Computed values

Within PBEsol, the band of the bend of OH bonded to Si (mixed with the Si-O stretch of OH bonded to Si; motion of the slab's own bonds; the 3rd highest in wavenumber of 3 such; one mode per cell) at the reacting site after the step O-H* + Mo(NtBu)2(NMe2)2 → O-Mo(NtBu)2(NMe2)* + HNMe2 on (101)-oriented alpha-cristobalite SiO2 with 4.9 Q3 Si-OH surface sites per nm² (1.6 nm² cell) (remark: not checked against measurements; the product may have lower forms; rough, from few k-points) is found to have a sum of the two in-plane components of the infrared intensity per cell of 33 km/mol.